DFT results

At the r²SCAN ΔSCF on r²SCAN+rVV10 geometries level, a C atom (in C3H7Cl2Si; bonded to 2 H, C and Si) of the adsorbed product of the step O-H* + Si(nPr)Cl3 → O-Si(nPr)Cl2* + HCl on (101) face of alpha-cristobalite SiO2 carrying 4.9 hydroxyls per square nanometre as single silanols (θ = 0.61 nm⁻²) (remark: its lab check passed, but had no case like this; the product may have lower forms) shows a BE(C 1s) relative to E_vac of the surface prior to adsorption (single-line experimental calibration) of 290.18 eV.